the gas-phase ligand exchange BHBr2 + AlH3 → BH2Br + AlH2Br; PBE0-D3(BJ)//ωB97X-D3(BJ) (remark: not checked against measurements); reaction enthalpy at 298 K: -82.2 kJ/mol
solution reaction HF + SiF3(OAl(OH)2(H2O)) → SiF4 + Al(OH)3(H2O) (solvent: water), 1 M undissociated species in pure water, implicit solvent only; ωB97M-V/SMD//B3LYP-D4 (remark: checked against only a few measurements; the continuum hydrates HF too weakly); Gibbs energy of reaction at 25 °C: 15.4 kJ/mol; electronic energy of reaction: 29.6 kJ/mol
hydrogen-passivated Si(100)-2×1 surface with one H bonded to each dimer Si atom, reaction Si-H* + SiH3Me → Si-SiH2Me* + H2 (ligand exchange on a hydrogen-ended surface), 1.18 nm² surface cell; HSE06-D3(BJ)//r2SCAN+rVV10 (remark: not checked against measurements); adsorption energy before reaction (negative if bound): -0.33 eV; reaction energy (from the separated reactants to the separated products): -0.31 eV
GaP(110), otherwise clean, reaction AsH2* → AsH* + H* (decomposition of an adsorbed fragment; the group's H moves to a surface P atom that is three or more bonds from its site, and its As atom bonds to a surface P atom that is three or more bonds from its site) at two bonded surface atoms (Ga-AsH2 and P-H), 1.25 nm² surface cell; transition-state theory on r2SCAN+rVV10 (remark: this method missed its lab check on barriers; the saddle may be that of another motion); log10 of the rate constant of crossing the barrier in s⁻¹ (400 °C): 1.9; log10 of the rate constant of crossing the barrier in s⁻¹ (550 °C): 3.9; log10 of the rate constant of crossing the barrier in s⁻¹ (700 °C): 5.3
interstitial zinc near the interface between amorphous SiO2 and amorphous InGaZnO4 in model 2, 0.7 Å inside a-SiO2 from interface 1, O coordination number 4 (q = +2) and 4 (q = 0); TASK (remark: one site in one model; includes a wider rearrangement of the stack; the same calculation in HSE06 missed its lab check); transition level above valence band of amorphous InGaZnO4 (+2/0): 1.90 eV
α-alumina, oxygen-site arsenic (As_O), net spin moment: 1 μB for charge 0, 0 μB for charge -1; HISS; mass-weighted displacement ΔQ between the charge states (0/-1): 1.33 amu^½ Å; largest displacement of an atom between the charge states (0/-1): 0.12 Å
hydroxylated monoclinic HfO2(-111), with 2.3 terminal OH and 2.3 bridging OH per nm², reaction O-HfCl3* + O → O-HfOCl2* + Cl (ligand's substitution by a radical; following O-H* + HfCl4 → O-HfCl3* + HCl; the grafted Hf is bonded to two O and one OH of the surface), 1.31 nm² surface cell; r2SCAN+rVV10; change in the cell's outward dipole (after the step, with any gaseous product gone, from the surface before the step): 0.03 e Å
substitutional yttrium on an tantalum site in a-TaC, site average; r2SCAN (remark: not checked against measurements; a learned potential made the glass; some hops end in hardly any well; some hops differ from the host atom's; sites were chosen for an easy hop of the host's atom); activation energy of the vacancy hop relative to Ta's own (barrier difference less binding): -1.67 eV
Ga-Zn-O in the amorphous phase (Ga:Zn at. ratio 1:2), O atom (bonded to 1 Ga and 2 Zn; 3.08 Å from the defect) at interstitial H (charge -1; as a hydroxyl; nearest metals Ga at 2.5 Å, Zn at 2.6 Å, Ga at 2.7 Å, Zn at 2.7 Å and Zn at 2.7 Å); r2SCAN (remark: such values missed their lab check; a learned potential made the glass; metals trap two of the electrons, and in HSE06 such forms are almost never as stable as charge +1); quadrupole coupling C_Q of ¹⁷O: 2.61 MHz; field-gradient asymmetry η: 0.43
V_O in amorphous In-W-O (In:W = 5:1 at. ratio); r2SCAN (remark: a learned potential made the glass; not checked against measurements); standard deviation over sites of the lowest single-hop barrier (charge +2, the vacancy moves): 0.39 eV
Ga-Zn-O in the amorphous phase (Ga:Zn at. ratio 1:5), Zn atom (bonded to 4 O; 3.06 Å from the defect) at interstitial H (charge +1; as a hydroxyl; nearest metals Zn at 2.3 Å, Zn at 2.3 Å, Zn at 2.5 Å, Zn at 2.6 Å and Zn at 2.6 Å); r2SCAN (remark: not checked against measurements; a learned potential made the glass; without the cell's charged background, about 0.2 eV higher per unit of positive charge; with the core hole its sign may differ); initial-state Zn 1s binding-energy shift (relative to its element's mean in the defect-free film): 0.38 eV; initial-state Zn 1s binding-energy shift (relative to the same atom without the defect): 0.07 eV
aqueous cleavage of the Si-C bond of Si(OH)3-CH2F (a cluster model of a low-k film, as made or after a plasma) by HF, 3 additional explicit water molecules, 1 M etchant, associative pathway, not the lowest path found; r2SCAN-D4/SMD//B3LYP-D4 (remark: this method missed its lab check); Gibbs energy barrier at 25 °C (largest rise from the reactants or any minimum reached first): 136.3 kJ/mol